DFT results

Task: estimate the r²SCAN+rVV10 result for bilayer CaPS3 (remark: this method failed a lab check: work of separation).
Answer: work of separation 0.195 J/m²

Q: What does r²SCAN give for the interface between Ti5Si3 and Si(100), with segregated C?
A: The γ_int is 1.00 J/m².

Q: What does a dielectric-dependent hybrid + SOC give for the interface of Ca0.5Pb0.5Zr0.5Sn0.5O3 with SrZrxHf1−xO3 (x = 0.75) on a (001) Ca0.5Pb0.5Zr0.5Sn0.5O3 substrate (remark: this method failed a lab check: barrier for electrons)?
A: The conduction band step from Ca0.5Pb0.5Zr0.5Sn0.5O3 to SrZr0.75Hf0.25O3 is 0.246 eV.

Task: estimate the r²SCAN+rVV10 with HSE06 band edges result for Cmm2 V2MoO8(010) on I41/amd In2S3(001).
Answer: valence band step from In2S3 to V2MoO8 -2.13 eV and conduction band step from In2S3 to V2MoO8 -2.11 eV